Computed values

When the (010) surface of Sc2GaAlN4 in C2/m (6.1 Å film) is calculated with r2SCAN+SOC, the VBM depth below vacuum is 4.1 eV.

We ran HISS+SOC on the (010) surface of Ag2SiTe3 in Cc (19.9 Å film) and found that its VBM depth below vacuum is 5.5 eV.

When the (010) face of GaSb3SnZn in Imm2 (8.9 Å film) is calculated with PBEsol, the VBM depth below vacuum is 4.5 eV.

We ran r2SCAN+SOC on the (0001) surface of hexagonal K3Bi in P63/mmc (21.7 Å film) and found that its VBM depth below vacuum is 2.1 eV.

We ran HISS+SOC on the (010) face of AlGaNSb in Cc (3.7 Å film) and found that its VBM depth below vacuum is 5.8 eV.

We ran HSE06 on the (010) face of K2PdS2 in Cmc21 (17.2 Å film) and found that its VBM depth below vacuum is 3.8 eV.

We ran optB88-vdW on the (11-20) face of MoN2Zn in P63mc (4.3 Å film) and found that its VBM depth below vacuum is 5.0 eV.

We ran HISS+SOC on the (110) face of MoN3Y in P21/m (6.0 Å film) and found that its VBM depth below vacuum is 6.5 eV.

When the (11-20) face of ordered Ga0.6Al0.4P0.6Sb0.4 in R3m (4.0 Å film) is calculated with PBEsol, the VBM depth below vacuum is 5.4 eV.

We ran HISS+SOC on a two-dimensional structure of Ag2Cl6Hf in P-31m (1 layer) and found that its VBM depth below vacuum is 8.5 eV.

When the (100) face of N3Sc2Y in P4/nmm (8.2 Å film) is calculated with PBEsol, the VBM depth below vacuum is 3.0 eV.

When the (010) face of N3WY in Pmc21 (5.9 Å film) is calculated with HSE06, the VBM depth below vacuum is 5.9 eV.

When the (010) face of As3GaIn3N in Cm (8.1 Å film) is calculated with HSE12s, the VBM depth below vacuum is 5.6 eV.

We ran PBE0@PBE on the (001) face of chlorargyrite (silver chloride) (16.3 Å film) and found that its VBM depth below vacuum is 7.1 eV. Experiment gives AgCl (Fm-3m) an ionisation energy of 6 eV (photoemission threshold).

We ran r2SCAN+rVV10 on the (100) face of Ge2HfO8Sn in Cmmm (9.7 Å film) and found that its VBM depth below vacuum is 8.1 eV.

We ran HSE06 on the (100) face of ordered AgCl0.5Br0.5 in Fmm2 (16.8 Å film) and found that its VBM depth below vacuum is 6.9 eV.